gaseous Fe(allyl), name: (allyl)iron | binary-encounter-Bethe (BEB) theory on G0W0 levels//ωB97X-D3(BJ) (remark: not checked against measurements; a ground state's spin is unsure) | peak total electron-impact ionization cross section 12.3 Å² | electron energy at the peak of the ionization cross section 74 eV
gaseous ScCl3(SMe2), name: trichloro(dimethyl sulfide)scandium | binary-encounter-Bethe (BEB) theory on G0W0 levels//ωB97X-D3(BJ) (remark: not checked against measurements) | peak total electron-impact ionization cross section 23.6 Å² | electron energy at the peak of the ionization cross section 69 eV